crystal; system; method; remark; result
hydroxylated α-cristobalite SiO₂(101) (single silanols, 4.9 OH/nm²); "C atom (in a molecule with no bond to the surface; bonded to 3 H and N; one of 4 alike) of intact adsorbed Hf(NEtMe)4, coverage 0.61 × 10¹⁴ cm⁻²"; r2SCAN ΔSCF on r2SCAN+rVV10 geometries; "not checked against measurements; at best metastable, as a reacted form is lower"; "C 1s binding-energy shift relative to gas-phase Hf(NEtMe)4 (C bonded to 3 H and N), averaged over 4 atoms of this kind 0.03 eV; initial-state C 1s chemical shift relative to C bonded to 3 H and N in gaseous Hf(NEtMe)4, averaged over 4 such sites 0.38 eV; final-state effect on the carbon 1s binding-energy shift relative to carbon bonded to 3 H and N in gas-phase Hf(NEtMe)4, averaged over 4 such sites -0.35 eV"
SiO₂-covered 4H-SiC(112̄0); "C atom (bonded to 1 O at 1.56 Å and 3 Si at 1.85 to 1.96 Å; 3.0 Å from the defect's centre; 0.7 Å into the 4H-SiC from the interface) at a C vacancy (charge +2; 2.2 Å into the 4H-SiC from the interface) in a stack"; HSE06 ΔSCF; "atoms' shifts narrowly missed their lab check; one small model of the interface; atoms move off their sites"; shift in the carbon 1s core-electron binding energy from its mean inside the pristine 4H-SiC 3.33 eV
Si(100)-(2×1) with the dangling bond of every dimer atom saturated by one H; "C atom (in a molecule with no bond to the surface; bonded to 3 H and N; one of 10 alike) of intact adsorbed Ta(NMe2)5, coverage 0.85 × 10¹⁴ cm⁻²"; HSE06 ΔSCF on r2SCAN+rVV10 geometries; not checked against measurements; C 1s BE shift, ref. C bonded to 3 H and N in gaseous Ta(NMe2)5 -0.95 eV
monoclinic HfO₂; pair made of scandium at the hafnium position and carbon at the oxygen position, charge +3, on the O site with 3 Hf at 2.04 to 2.14 Å, atom: C with 2 O at 1.33 to 1.36 Å, 2 Hf at 2.34 to 2.62 Å and 1 Sc at 2.39 Å, part of the defect; HSE06 ΔSCF on r2SCAN geometries; such values missed their lab check; C 1s BE shift referenced to the C_i defect with charge +4 -2.85 eV
(001)-oriented monoclinic ZrO₂ after surface hydroxylation (7.5 × 10¹⁴ OH/cm² in bridging sites); "C atom (in C5H7O2; bonded to H and 2 C) of reacted acetylacetone (enol) (split into C5H7O2 (on Zr) and H (on O)), coverage 0.93 × 10¹⁴ cm⁻²"; HSE06 ΔSCF on r2SCAN+rVV10 geometries; "not checked against measurements; other products may be lower"; C 1s core-electron binding energy shift (ΔCEBE) from the C whose bonded neighbours are H and 2 C in gas-phase H(acac) -1.18 eV
bare TiO₂ anatase (101) surface; "C atom (in C8H24N4Ta; bonded to 3 H and N; C-N 1.47 Å; one of 6 alike) of the adsorbed product of the step Ta(NMe2)5 → Ta(NMe2)4* + NMe2*, coverage 0.86 × 10¹⁴ cm⁻²"; r2SCAN ΔSCF on r2SCAN+rVV10 geometries; "not checked against measurements; the product may have lower forms"; "C 1s BE shift, ref. C bonded to 3 H and N in gaseous Ta(NMe2)5 0.08 eV; initial-state part of the C 1s shift (relative to C bonded to 3 H and N in gaseous Ta(NMe2)5) 1.32 eV; final-state (screening) part of the C 1s shift (relative to C bonded to 3 H and N in gaseous Ta(NMe2)5) -1.24 eV"
bare Cu(111); "C atom (in C10H14CuO4; bonded to 3 H and C; one of 4 alike) of the adsorbed product of the step Cu(acac)2 → Cu(acac)* + acac*, coverage 1.14 per nm²"; r2SCAN ΔSCF on r2SCAN+rVV10 geometries; "not checked against measurements; the product may have lower forms; the hole is probably overscreened in this small cell"; "shift in C 1s core ionisation energy (binding energy plus adsorbate-free surface work function) relative to carbon attached to 4 H in CH₄ gas -1.09 eV; final-state (FS) term of the C 1s CLS (ref. C bound to 4 H in CH₄ gas, adsorbate-free surface WF added) -2.59 eV"
Ru(0001), with a quarter layer of O in hcp hollows (2×2); "C atom (bonded to 2 H, N and C; C-N 1.46 Å, C-C 1.53 Å; one of 3 alike) of intact adsorbed Hf(NEtMe)4, coverage 0.57 per nm²"; r2SCAN ΔSCF on r2SCAN+rVV10 geometries; "not checked against measurements; the hole is probably overscreened in this small cell; a charge-transfer final state, so the main line may lie higher"; "core-level C 1s binding-energy shift (relative to C bonded to 2 H, N and C in gaseous Hf(NEtMe)4, after adding the adsorbate-free surface's work function) 0.48 eV; final-state (screening) part of the C 1s shift (relative to C bonded to 2 H, N and C in gaseous Hf(NEtMe)4, after adding the adsorbate-free surface's work function) -1.29 eV"
hydroxylated α-Al2O3(0001), with 15.3 bridging OH per nm²; "C atom (in a molecule with no bond to the surface; bonded to 3 H and C) of intact adsorbed BuNH2, coverage 0.73 per nm²"; PBEsol ΔSCF on r2SCAN+rVV10 geometries; not checked against measurements; core-level C 1s binding-energy shift (relative to C bonded to 3 H and C in gaseous BuNH2) -0.88 eV
adsorbate-free Mo(110); "C atom (in CH3Zn; bonded to 3 H and Zn) of reacted ZnMe2 (split into CH3Zn (on Mo) and CH3 (on Mo)), coverage 0.89 × 10¹⁴ cm⁻²"; PBEsol ΔSCF on r2SCAN+rVV10 geometries; "not checked against measurements; other products may be lower; a charge-transfer final state, so the main line may lie higher"; ΔBE(C 1s) + Φ(adsorbate-free surface), relative to C coordinated to 3 H and one Zn in gaseous ZnMe2 -1.93 eV